{"compound": "yttrium indium nitride (Y2InN)", "space_group": "P63/mmc", "method": "DFT-r2SCAN", "CIELAB lightness L*": 76, "a* value": 1, "CIE b*": 5, "C*_ab": 5}